Computed values

- calcium manganese iodide (Ca$_{2}$MnI$_{6}$) [P-31m], at 2 GPa: PBEsol+DMFT calculated electronic band gap 3.90 eV
- C8H10N2 [P21/c]: HSE06+D3(BJ) calculated electronic band gap 7.76 eV
- Y$_{3}$Rh$_{2}$AuIn$_{3}$ intermetallic [P-62m]: v2-sregTM calculated electronic band gap 0.00 eV
- hexagonal WC, -1.2% uniaxial strain along [1-100]: r2SCAN+SOC calculated electronic band gap 0.00 eV; vs expt.: unstrained WC (P-6m2): band gap 0 eV (a metal, no gap)
- Pt3SeS5 [R3]: HSE06+D3(BJ) calculated electronic band gap 1.00 eV
- strontium yttrium iron oxide (SrYFe$_{2}$O$_{5}$) [P4/mmm]: hybrid DFT (HSE06) calculated electronic band gap 0.00 eV
- RbLi2BrCl2 [#71], -1.6% uniaxial strain along [010]: N12-SX calculated electronic band gap 6.18 eV
- USiS [P4/nmm]: DFT (r2SCAN) calculated electronic band gap 0.00 eV
- ZnO [I4/m]: r2SCANh calculated electronic band gap 2.36 eV; vs expt.: ZnO (P63mc): band gap 3.44 eV
- Cu$_{2}$HfS$_{2}$Se [C2/m]: r2SCANh calculated electronic band gap 1.41 eV
- Au$_{2}$CdSiS$_{2}$Se$_{2}$ [C2]: hybrid DFT (HSE06) calculated electronic band gap 1.49 eV
- SnGeBi$_{4}$Te$_{8}$ [Cm], -1.5% uniaxial strain along [010]: r2SCAN+D3(BJ) calculated electronic band gap 0.24 eV
- GdScCu$_{4}$ intermetallic [Pnnm]: DFT (PBEsol) calculated electronic band gap 0.00 eV
- orthorhombic SnSe [Pnma], +4.5% shear strain between [100] and [001]: hybrid DFT (HSE06) calculated electronic band gap 1.06 eV; vs expt.: unstrained SnSe (Pnma): band gap 0.9 eV (indirect)
- Hf2SnS2Se4 [P3m1], at 1 GPa: HSE06+D3 calculated electronic band gap 1.01 eV
- WSTe [F-43m]: DFT (PBEsol) calculated electronic band gap 0.00 eV